Computed values

Crystal; Space group; Case; Functional; Lowest optical phonon at the zone centre (negative if imaginary) [cm⁻¹]
KLi2CuO2; I4/mmm, #139; -; GGA-PBEsol; -55.04
Pb3Sn2S3Se2; R3m, #160; pressurized to 2 GPa; GGA-PBEsol; 37.78
Mo3S2SeTe3; Cm, #8; -; PET-OMAD-S+D3(BJ) (machine-learned potential); 86.89
La2AuCuGe2; P3m1, #156; -; PET-OMAD-S (machine-learned potential); 69.79